Computed values

Compound & Space group & System & Functional & Remark & Result \\
\hline
BiAgAuSe3 & P21/m, no. 11 & neutral point defect V_Ag, 24-atom cell & HSE06 & doubtful: the cells may differ in a second way, such as a distortion that only some of them made, so their differences needn't come from the stated change & density of states within about 0.4 eV of the Fermi level 0.071 states/eV per atom \\
AlAu4Pd & Amm2, no. 38 & point defect Cd_Pd, 1 in 6 & r2SCAN+rVV10 & - & density of states within about 0.4 eV of the Fermi level 0.324 states/eV per atom \\
HgRbCsF6 & P3m1, no. 156 & neutral point defect Rb_i, 27-atom cell & r2SCAN & doubtful: the average over energy may be far from the value at the Fermi level itself, and can even change the other way & density of states within about 0.4 eV of the Fermi level 0.564 states/eV per atom \\
SnTiSe4 & P-1, no. 2 & - & r2SCAN+D3(BJ) & doubtful: the cell's symmetry or starting geometry may have kept it from a lower structure & density of states within about 0.4 eV of the Fermi level 0.285 states/eV per atom \\
AgMg2BaSi & I4mm, no. 107 & neutral point defect V_Ag, 25-atom cell & PBEsol & - & density of states within about 0.4 eV of the Fermi level 0.468 states/eV per atom \\
Y2PdGa7 & P-4m2 & neutral Ga-on-Y antisite, 30-atom cell & HSEsol & - & density of states within about 0.4 eV of the Fermi level 0.248 states/eV per atom \\
PtMg2SrSi & I4mm, no. 107 & point defect Au_Pt, 1 in 5 & PBEsol & - & density of states within about 0.4 eV of the Fermi level 0.435 states/eV per atom \\
Nb3CN2 & P-6m2, no. 187 & - & HISS & - & density of states within about 0.4 eV of the Fermi level 0.316 states/eV per atom \\
NbAuS3 & Cmcm, no. 63 & - & HSE06 & - & density of states within about 0.4 eV of the Fermi level 0.022 states/eV per atom \\
TiSn2PtSe8 & P2/m & neutral Se vacancy (next to 2 Sn and 1 Ti), 24-atom cell & BEEF-vdW & - & density of states within about 0.4 eV of the Fermi level 0.224 states/eV per atom \\
Zn2Pd5Si & Pbam, no. 55 & - & HISS & - & density of states within about 0.4 eV of the Fermi level 0.205 states/eV per atom \\
1T-VSe2 & P-3m1, no. 164 & point defect Pb_V, 25% Pb & LDA & - & density of states within about 0.4 eV of the Fermi level 0.732 states/eV per atom; spin polarisation near the Fermi level 32.21 %; net spin moment of the cell 3.237 μB; largest spin moment on one atom 1.140 μB \\
Zn4CoZr & Pmma, no. 51 & - & r2SCAN & - & density of states within about 0.4 eV of the Fermi level 0.462 states/eV per atom \\
LaY3Te4 & Cmmm & - & r2SCAN+rVV10 & - & density of states within about 0.4 eV of the Fermi level 0.598 states/eV per atom \\
hexagonal ZrO & - & point defect Y_Zr (6-fold site), 1 in 18 & PBEsol & - & density of states within about 0.4 eV of the Fermi level 0.112 states/eV per atom \\
Ta3HfC4 & Cmmm, no. 65 & - & optB88-vdW & - & density of states within about 0.4 eV of the Fermi level 0.296 states/eV per atom \\
ordered MoVS1.5Se2.5 & Pm, no. 6 & point defect Cr_Mo (next to 4 S and 2 Se), 1 in 4 & r2SCAN & doubtful: the cells may be in different spin or electronic states, so their differences needn't come from the stated change & density of states within about 0.4 eV of the Fermi level 0.365 states/eV per atom; net spin moment of the cell 3.3 μB \\
Ba3Pt4Sn4 & I-42m & Sr substituting for Ba, 1 in 9 & HSE06 & - & density of states within about 0.4 eV of the Fermi level 0.526 states/eV per atom \\
ordered La3SnTe1.5S0.5 & P-1, no. 2 & neutral point defect H_i, 36-atom cell & BEEF-vdW & - & density of states within about 0.4 eV of the Fermi level 0.501 states/eV per atom \\
Ga2CoZr6 & P-62m, no. 189 & point defect Ta_Zr (14-fold site), 8.33% Ta & HSEsol & - & density of states within about 0.4 eV of the Fermi level 0.750 states/eV per atom \\
Cu2LuO4 & I41/a, no. 88 & point defect Cd_Cu, 1 in 8 & PBEsol & - & density of states within about 0.4 eV of the Fermi level 0.344 states/eV per atom; spin polarisation near the Fermi level 21.62 %; net spin moment of the cell 2.553 μB; largest spin moment on one atom 0.344 μB \\
Cr2Ti3NbN6 & P3m1 & Mo substituting for Nb, 1 in 4 & r2SCAN & - & density of states within about 0.4 eV of the Fermi level 0.296 states/eV per atom; spin polarisation near the Fermi level -11.62 %; net spin moment of the cell 21.37 μB; largest spin moment on one atom 2.500 μB \\
W3S7O2 & Cmmm, no. 65 & - & r2SCAN & - & density of states within about 0.4 eV of the Fermi level 0.517 states/eV per atom \\
LaTiAlGe2 & I-4m2 & neutral Ti-on-Al antisite, 25-atom cell & HSEsol & - & density of states within about 0.4 eV of the Fermi level 0.517 states/eV per atom \\
In3Te4 & R-3m, no. 166 & point defect I_Te (3-fold site), 1 in 16 & r2SCAN+D3(BJ) & - & density of states within about 0.4 eV of the Fermi level 0.228 states/eV per atom \\
Mg2La3Sr & P4/mmm, no. 123 & - & PBEsol & - & density of states within about 0.4 eV of the Fermi level 1.202 states/eV per atom \\
triclinic WCuO4 & - & point defect Ru_Cu, 1 in 4 & r2SCAN-L & not the ground state & density of states within about 0.4 eV of the Fermi level 0.357 states/eV per atom; spin polarisation near the Fermi level -86.31 %; net spin moment of the cell 3 μB; largest spin moment on one atom 0.966 μB \\
TiMoSiC3 & P3m1 & Ge substituting for C (site 1 of 6), 1 in 18 & r2SCAN & - & density of states within about 0.4 eV of the Fermi level 0.230 states/eV per atom \\
Ti3InO & Cmcm & neutral Ti-on-In antisite, 30-atom cell & vdW-DF2 & - & density of states within about 0.4 eV of the Fermi level 0.781 states/eV per atom \\
ScAl2Si & P4/mmm & - & r2SCAN & - & density of states within about 0.4 eV of the Fermi level 0.376 states/eV per atom \\
Ca2Ir5B4 & Fmmm & - & optB88-vdW & - & density of states within about 0.4 eV of the Fermi level 0.339 states/eV per atom \\
Co5B2Si & Fmmm, no. 69 & point defect Pt_Co (3-fold site), 1 in 20 & r2SCAN & - & density of states within about 0.4 eV of the Fermi level 0.487 states/eV per atom; spin polarisation near the Fermi level -28.16 %; net spin moment of the cell 21.59 μB; largest spin moment on one atom 1.346 μB \\